With mBEEF, we obtain for NiIrCo2 intermetallic in F222 a density of states N(E) averaged over approximately E_F ± 0.4 eV of 0.801 states/eV per atom, a spin polarization ratio near the Fermi energy of -25.32 % and a highest spin magnetic moment among all atomic sites of 2.041 μ_B.